DFT results

| Crystal | Space group | Method | Calculated minimum direct band gap [eV] |
|---|---|---|---|
| Ti<sub>3</sub>SeO<sub>5</sub> | P31m | HSE06+D3 | 3.149 |